compound, space group, system, observed, theory, remark, magnetization M [μ_B/atom]
FeSO₄, "Pmn2₁, No. 31", "(100) face, 8.9-Å-thick slab", -, DFT-r2SCAN, not the ground state, 0.67
LaCr₂SiGeC, "P4mm, No. 99", -, -, mBEEF, -, 0.47
BaVF₆, "R3̄m, No. 166", "(112̄0) face, 7.4-Å-thick slab", -, r2SCAN+rVV10, -, 0.12
FrOsF₆, "R3̄, No. 148", -, -, DFT-r2SCAN, -, 0.38
MnHfF₆, "R3̄, No. 148", -, -, DFT-r2SCAN, -, 0.62
WRh₂Co, -, "(100) surface slab, film thickness ca. 8 Å, {0001} surface in the underlying hexagonal setting", -, DFT (LDA), -, 0.19
PbFe₂SnO₆, "Pmn2₁, No. 31", "(010) face, 11.0-Å-thick slab", -, DFT-r2SCAN, not the ground state, 0.99
MnS2, P63mc, "sheet, 4 layers", -, MS1, -, 1.00
Cs₄RhO₄, "C2/m, No. 12", "(010) face, 13.2-Å-thick slab", -, DFT-HSE06, -, 0.33
Fe₅Ir, "P4/mmm, No. 123", "(110) face, 7.9-Å-thick slab", -, r2SCAN+rVV10, -, 2.52
Co₂P₂O₇, "P2₁/c, No. 14", "(010) face, 4.8-Å-thick slab", -, DFT-HSE06, not the ground state, 0.55
MnFeAl, I4mm, -, -, DFT-HSE06, -, 1.95
MnFeGe, Pmmn, "(010) surface, 3.8 Å film", -, mBEEF, -, 2.22
Pd₄Ni₅, "I4/mmm, No. 139", -, -, DFT (LDA), -, 0.52
NiGeO3, R-3, "(0001) surface, 4.5 Å film", -, LDA+U+SOC, -, 0.40
BaFeRhAs₂, "I4̄m2, No. 119", "(100) face, 7.9-Å-thick slab", -, r2SCAN+rVV10, -, 0.45
Fe₅Co₃PdNi, "P4mm, No. 99", "(110) face, 7.6-Å-thick slab", -, HISS, -, 2.28
Mn4CuAl5, P4/mmm, "(110) surface, 3.9 Å film", -, DFT-HSE06, -, 1.48
Zr₂VSi₂, "P4/mbm, No. 127", "(100) face, 6.6-Å-thick slab", -, DFT-PBEsol, -, 0.48
FeCo₄, "I4/m, No. 87", -, Fe0.2Co0.8 (alloy): saturation moment per atom 1.95 μB, BEEF-vdW, -, 1.90
Co₂Ni₂Cu, "P3̄m1, No. 164", "(101̄0) face, 4.3-Å-thick slab", -, DFT-HSE06, -, 1.13
UPt, Cmcm, -, saturation moment per atom 0.113 μB (CrB type), WC, doubtful: this method may have relaxed the cell to another structure than the given one, 0.44
BaCaRuAlO₆, "F4̄3m, No. 216", -, -, DFT-r2SCAN, not the ground state, 0.30
Hf2Zr2VSe10, C2/m, "sheet, 2 layers", -, rVV10, -, 0.08